Simulation summary

When an O atom (bonded to 1 Zn at 1.94 Å, 1 Ga at 1.99 Å and 1 In at 2.10 Å; 2.8 Å from the defect's centre; 6.6 Å into the amorphous InGaZnO4 from the other interface) at an O vacancy with added 2 H (charge +4; 6.3 Å into the amorphous InGaZnO4 from the interface) in a stack of amorphous Al2O3 on amorphous InGaZnO4 is calculated with r2SCAN ΔSCF on HSE06 geometries (remark: atoms' shifts narrowly missed their lab check; one small model of the interface; includes a wider rearrangement of the stack; an unsure alignment; the passivant doesn't stay bonded at the defect), the O 1s core-level shift with respect to the mean binding energy in the interior of a-InGaZnO$_{4}$ without the defect is 0.78 eV.
When Be substituting for vanadium (Be$_{\mathrm{V}}$) in divanadium nitride (P$\bar{3}$1m, #162) is calculated with optB86b-vdW on r2SCAN geometries (remark: not checked against measurements), the Be impurity formation energy, referenced to bulk Be and bulk V is 1.79 eV.
We ran PBEsol on HSE06 geometries on an N dangling bond (backed by two Si) with added F (charge 0; 3.7 Å into the amorphous Si4O5N2 from the interface; nearest its centre are F at 0.7 Å, N at 0.7 Å and Si at 2.1 Å) in a stack of Si$_{4}$O$_{5}$N$_{2}$/Si(001) interface (remark: atoms' shifts narrowly missed their lab check; one small model of the interface) and found that its defect-induced initial-state O 1s core-level shift for one atom 3.6 Å from the defect center is -0.02 eV, its initial-state ΔBE(O 1s) due to the defect (single atom, lower ΔBE of 2 site types 3.8 Å from defect center) is -0.09 eV, its defect-induced O 1s core-level binding energy shift (initial-state approximation, single atom at 3.8 Å from the defect centre, higher-valued of 2 groups there) is 0.01 eV, its defect-induced initial-state O 1s core-level shift for one atom 3.9 Å from the defect center is -0.02 eV, its defect-induced initial-state Si 2p core-level shift for one atom 4.0 Å from the defect center is 0.09 eV and its defect-induced initial-state O 1s core-level shift for one atom 4.0 Å from the defect center is 0.07 eV.
When the abstraction Zn(CH$_{3}$)$_{2}$(g) + Cl(g) → Zn(CH$_{2}$)(CH$_{3}$)(g) + HCl(g) is calculated with transition-state theory with Eckart tunneling on ωB97M-V//ωB97X-D3(BJ) (remark: overstated, as the saddle lies below the reactants; the pair may be trapped as a complex), the log10(k$_{∞}$/cm³ molecule⁻¹ s⁻¹) at 100 °C is -9.4, the log10(k$_{∞}$/cm³ molecule⁻¹ s⁻¹) at 200 °C is -9.5, the log10(k$_{∞}$/cm³ molecule⁻¹ s⁻¹) at 300 °C is -9.6 and the log10(k$_{∞}$/cm³ molecule⁻¹ s⁻¹) at 400 °C is -9.7.
When the tetragonal polymorph of HfO$_{2}$ (P42/nmc) with tin replacing 6.25% of the host cations (Hf$_{30}$Sn$_{2}$O$_{64}$ SQS supercell, one configuration, matched to the polar phase's (111) plane at +2% biaxial strain, own lowest-energy orientation) is calculated with DFT-r2SCAN (remark: the same calculation in r2SCAN+rVV10 missed its lab check; the tetragonal cell is distorted, and is tetragonal only on average), the energy relative to the polar orthorhombic Pca2_1 film is 42.4 meV per formula unit.
We ran DD-PBE0 on the fluorine-on-oxygen substitutional defect in InGaZnO$_{4}$ (amorphous, low density, 5.24 g/cm³) (O site originally coordinated by two Zn at 1.86 and 1.89 Å and one In at 2.05 Å) (remark: a learned potential made the glass; not checked against measurements; one site in one model) and found that its Fermi level, counted upwards from the conduction band minimum, at which the ion takes two electrons and parts into a neutral O vacancy and a distant ion (charge +1) is -0.20 eV.
We ran LC-ωPBE-D3(BJ)/SMD//B3LYP-D4 on aqueous hydrolysis of the Si–O bond in the Zr silicate model cluster Si(OH)$_{3}$-OZr(OH)$_{3}$ with the assistance of H$_{3}$PO$_{4}$ (1 M etchant, 3 more waters treated explicitly, associative channel) (remark: this method missed its lab check; includes the metal's uptake of water; the metal may hold too few waters; forms with a further bridge, which can be much lower, were left out) and found that its G$_{rel}$ of the 3rd TS (Si-O bond-breaking step, T = 25 °C, zero at isolated reactants) is 14.7 kJ/mol.
When gaseous LaH(OEt)2⁺ (doublet, rearranged, cation of: diethoxohydridolanthanum) is calculated with ωB97X-D3(BJ), the Hirshfeld partial charge on lanthanum is 0.89 e and the spin population (Hirshfeld) of the lanthanum atom is 0.97.
We ran LAK on r2SCAN geometries on an O atom (bonded to 2 Ga and 1 Zn; to 2 Ga without the defect; 3.67 Å from the defect) at an O vacancy with one H 3.6 Å away (charge -1; as H on metal; the missing O was bonded to 2 Ga and 1 Zn; the metals nearest to the vacant site are Ga at 1.5 Å, Ga at 1.6 Å, Zn at 2.1 Å, Ga at 3.2 Å and Ga at 3.2 Å) in gallium zinc oxide (amorphous, 2 Ga per 1 Zn) (remark: such values missed their lab check; a learned potential made the glass; metals trap two of the electrons; includes a lasting rearrangement of the glass) and found that its ¹⁷O QCC (C_Q) is -4.82 MHz.
We ran ωB97M-V//ωB97X-D3(BJ) on the reactant complex of the gas-phase protolysis RuF5 + HN(CH3)2 → Ru(N(CH3)2)F4 + HF (quartet) (remark: not checked against measurements) and found that its relative enthalpy at 298 K (vs. separated reactants) is -247.8 kJ/mol.
When the band of the Si-N stretch of NH2 bonded to Si (mixed with the motion of the slab's own bonds; 4 modes per cell) at the reacting site after the step N-H* + HfCl4 → N-HfCl3* + HCl on α-cristobalite SiO2(101) with 4.9 NH2 per nm² (1.6 nm² cell) is calculated with r2SCAN+rVV10 (remark: one of several forms of this termination; the product may have lower forms), the mean length of the bonds involved in the stretch is 1.706 Å, the longitudinal interatomic force constant (Cartesian IFC) of the bond is 22.7 eV/Å² and the participation of the named motion in the band is 67 %.
When the aqueous oxidation of the Si-As bond of SiH2(OH)-AsH2 (a cluster model of arsenic-doped silicon) by ClO⁻ (explicit solvation by 3 extra H2O, etchant conc. 1 M, nonconcerted oxidation, alternate mechanism to the lowest found) is calculated with LC-ωPBE-D3(BJ)/SMD//B3LYP-D4 (remark: this method missed its lab check; only the oxidant's O transfer was searched, and its Cl transfer may be much faster), the overall free-energy barrier ΔG‡ (25 °C, largest climb from the reactants or any earlier minimum) is 67.6 kJ/mol.
When the decomposition of surface-bound HCOOH to surface-bound COOH and H on Mo(321) with 3.0 coadsorbed (CH$_{3}$)$_{3}$CN per nm² (1.67 nm² surface supercell) is calculated with RPBE//rev-vdW-DF2 (remark: the layer has a lower arrangement that the search missed; counts from the reactant's rearranged layer; the search may have missed a lower arrangement of the layer; any barrier to entering the layer is left out), the TS energy vs. gas-phase reactant is 0.22 eV.
When polar orthorhombic (Pca21) ZrO$_{2}$ with Ba on 3.12% of the cation sites and Mo on 3.12% of the cation sites (at zero stress, single quasirandom Zr$_{30}$BaMoO$_{64}$ supercell without domain walls, tensor axes: 1 long axis, 3 along P (P = 0 in fluorite)) is calculated with DFT-HSE06 (remark: not checked against measurements; uncertain, as one strain is very soft), the piezo coefficient d33 is -3.0 pm/V, the piezo coefficient d31 is -13.2 pm/V, the piezo coefficient d32 is -0.5 pm/V, the piezo coefficient d15 is -9.9 pm/V and the piezo coefficient d24 is 8.9 pm/V.
We ran DFT-r2SCAN on the substitutional-interstitial Ta-C pair (Ta on the Ru site) in elemental ruthenium (P6$_{3}$/mmc, #194) (supercell, N$_{sites}$ = 96) (remark: not checked against measurements) and found that its E$_{bind}$ for the most energetically favourable geometry found (positive if bound) is 0.245 eV.
When an O atom (bonded to 1 In and 2 Ga; 2.64 Å from the defect) at interstitial H (charge -1; as H on metal; nearest metals Zn at 1.6 Å, Ga at 1.9 Å, Ga at 2.7 Å, Zn at 2.7 Å and Zn at 3.6 Å) in amorphous In-Ga-Zn-O (In:Ga:Zn = 1:3:2) is calculated with DFT-r2SCAN (remark: such values missed their lab check; a learned potential made the glass; usually not the lowest form at this charge), the ¹⁷O QCC (C_Q) is 3.76 MHz and the asymmetry parameter η of the electric field gradient tensor is 0.58.
We ran LAK on r2SCAN geometries on an O atom (bonded to 2 In and 2 Zn at 1.98 to 2.18 Å) in amorphous In-Zn oxide (In:Zn = 1:5) (defect-free, quenched sample 3) (remark: such values missed their lab check; a learned potential made the glass) and found that its ¹⁷O QCC (C_Q) is -1.09 MHz.
We ran TASK on a near-interface V_Al in a pseudomorphic Al$_{0.25}$Ga$_{0.75}$N/GaN(0001) heterostructure (in Al$_{0.25}$Ga$_{0.75}$N, 3.5 Å from interface 2 (GaN (000$\bar{1}$), N face, against Al$_{0.25}$Ga$_{0.75}$N), 4 N neighbours) (remark: one site in one model; a metastable level in HSE06; the defect moves or rebonds away from this site; the same calculation in HSE06 missed its lab check) and found that its E$_{t}$ − E$_{v}$ (+3/+2), GaN is 0.59 eV.
We ran HSE06 (relaxed in HSE06) on an intact O$_{2}$ molecule in the interstitial space of amorphous In–Ga–Zn oxide (In/Ga/Zn = 2/1/2) (next to a void, where at charge 0 it settles as triplet-state O$_{2}$, both O atoms lacking metal bonds, Fermi level at the bottom of the conduction band, O$_{2}$ gas as the reference state) (remark: a learned potential made the glass; not checked against measurements, and a related check on crystals missed; without dispersion; one site in one model) and found that its E$_{f}$ (q = -1) is 0.87 eV and its E$_{f}$ (q = -2) is -0.20 eV.
When the reaction CoCp(CO)2(g) + 2/3 Si3H8(g) → CoSi2(s) + CpH(g) + 2 CO(g) + 13/6 H2(g) is calculated with rev-vdW-DF2 (remark: this method missed its lab check, putting depositions too far uphill), the ΔE$_{rxn}$ (electronic) is -0.15 eV, the free energy change of the reaction at 200 °C, 1 bar of each gas is -2.25 eV, the free energy change of the reaction at 300 °C, 1 bar of each gas is -2.65 eV and the free energy change of the reaction at 400 °C, 1 bar of each gas is -3.05 eV.
When an O atom (bonded to 3 Ga at 1.86 to 1.93 Å) (the highest in coupling of 3 such) in glassy Ga$_{2}$O$_{3}$ (defect-free, melt-quenched sample 5) is calculated with LAK on r2SCAN geometries (remark: such values missed their lab check; a learned potential made the glass), the ¹⁷O QCC (C_Q) is 6.27 MHz.
When a complex of F substituting for O and Lu substituting for Hf (FO–LuHf) in monoclinic hafnium dioxide (charge 0, on the O site with 3 Hf at 2.04 to 2.14 Å, atom: Lu with 6 O at 2.13 to 2.31 Å and 1 F at 2.22 Å, part of the defect) is calculated with DFT-r2SCAN, the net Bader charge on Lu in the ground state is 2.22 e.
We ran DFT-HSE06 on near-interface O vacancy in HfO$_{2}$/Ge(001) (1.1 Å into the amorphous HfO2 from interface 2, the lower (001) face of Ge against HfO2, at a site bonded to 1 Ge + 1 Hf) (remark: one site in one model; one charge is only metastable; includes a wider rearrangement of the stack; a nearby site is lower; a lower state of another sort isn't counted; not converged with the cell's size; this method missed its lab check; includes rebonding) and found that its unrelaxed charge transition level (-1 → 0, initial-state geometry) with respect to the valence band top of Ge is 0.67 eV, its structural relaxation energy after vertical charging, q = -1 to q = 0 is 1.23 eV and its mass-weighted distortion ΔQ (0/-1) is 35.7 amu^½ Å.
When a surface O atom (bonded to H and Zn, and to Zr of the adsorbate; accepting an H bond from O; 0.1 Å above the adsorbate-free surface's top heavy atom) beside the adsorbed product of the step O-H* + Zr(NMe2)4 → O-Zr(NMe2)3* + HNMe2 on hydroxylated hexagonal (wurtzite) ZnO(10$\bar{1}$0) with terminal OH at 3.0, bridging OH at 3.0 and H$_{2}$O at 3.0 per nm² (adsorbed at an areal density of 0.75/nm²) is calculated with r2SCAN ΔSCF on r2SCAN+rVV10 geometries (remark: its lab check passed, but had no case like this; the product may have lower forms), the O 1s core ionization energy (relative to the vacuum level of the surface with no adsorbate, calibrated using one experimental peak) is 536.49 eV, the binding energy offset of the oxygen 1s photoemission peak from the substrate's own peak is 1.53 eV, the initial-state component of the O 1s binding energy shift with respect to the substrate line is 0.45 eV and the final-state (screening) contribution to the O 1s binding energy shift from the substrate line is 1.08 eV.